Task: estimate the Boltzmann equation in r²SCAN result for tetragonal strontium magnesium tungstate (temperature: 300).
Answer: directionally averaged lattice contribution to the thermal conductivity at 300 K (DFT, r2SCAN) 2.7 W/mK, r2SCAN BTE phonon thermal conductivity κph in the direction of poorest heat conduction at 300 K 2.53 W/mK, lattice thermal conductivity anisotropy ratio κ_max/κ_min at 300 K (BTE, r2SCAN) 1.17, mean ratio of phonon line width to phonon frequency at 300 K (DFT-BTE, r2SCAN) 3.7 % and Wigner coherence term as a fraction of the total lattice thermal conductivity at 300 K (r2SCAN, Boltzmann transport) 16 %

Q: What does r²SCAN+rVV10 give for Mg2PI [R-3m]?
A: The electron effective mass m* is 0.48 mₑ.

Q: What does HSE06 with spin-orbit coupling give for MgMoTe2Cl2 [P3m1]?
A: The Eg,dir − Eg (HSE06+SOC) is 0.00 eV and the HSE06 energy gap without minus with spin-orbit interaction is 0.22 eV.

Q: What does DFT-r2SCAN give for rhombohedral Ca2Pd3Al [R-3m]?
A: The intrinsic resistivity at 300 K is 14.6 μΩ-cm.

Task: estimate the DFT-PBE result for monoclinic calcium metaniobate (CaNb2O6) [C2/m].
Answer: theoretical density 4.19 g/cm³, energy relative to competing phases -40 meV per atom and E_coh per atom 6.72 eV per atom
In the lab, CaNb2O6 (fersmite, Pbcn) shows a density of 4.79 g/cm³ (natural mineral, about 6 wt% rare-earth oxides and 2 wt% TiO2).

Task: estimate the r²SCAN+U result for rhombohedral lithium monouranate (Li2UO4) [R-3m].
Answer: theoretical density 6.60 g/cm³ and energy relative to competing phases 165 meV per atom

Q: What does DFT-r2SCAN give for monoclinic Rb2ZnTiO4 [Cc]?
A: The V/N is 17.2 Å^3/atom.

Q: What does DFT-r2SCAN give for MgRh2Al [P4/mmm]?
A: The ΔHf is -0.89 eV per atom.